Simulation summary

## orthorhombic Cl1 P2 Sr1 Ta1 [Ima2]
DFT-PBEsol results
volume: 22.8 Å³ per atom

## SnSe2, sheet
DFT-HSE06 results
ionization potential (IP): 6.48 eV

## trigonal Ge5 Pb3 [P3m1]
PET-OMat-S (machine-learned potential) results
C44: 15.71 GPa

## In2GaAlN4 [I-4]
HSE06@PBE results
theoretical bandgap: 1.88 eV